- P63/mmc NiSb(10-11) on P-4m2 InGaP2(001) [zincblende (100)]: r²SCAN+rVV10 with HSE06 band edges (remark: this method failed a lab check: a barrier's change between two metals on one substrate) n-type barrier height 0.74 eV, p-type barrier height 1.04 eV
- Y(0001)–ML SnSe2 interface: r²SCAN+rVV10 with HSE06 band edges (remark: the sheet didn't stay whole; this method failed a lab check: a barrier's change between two contacts, against spectra) n-type barrier height -0.063 eV, p-type barrier height 1.498 eV